First-principles data

| Compound | Case | Theory | Remark | Energy of the proposed path's top above the separately adsorbed products [eV] |
|---|---|---|---|---|
| splitting of surface-bound Si$_3$H$_8$ into adsorbed SiH$_3$SiH$_2$SiH$_2$ and one hydrogen adatom on the silicon-terminated (10$\bar{1}$2) face of NbSi$_2$ precovered with 16.9 niobium atoms per square nanometer | 1.53 nm² cell | RPBE//rev-vdW-DF2 | the surface itself rearranges; the layer rearranges into a lower form than its reference; an adsorbed state may be short-lived; the layer is metastable; no saddle, as the path falls straight to the products; a reactant or product has no intact minimum; further bonds break past the saddle | 2.21 |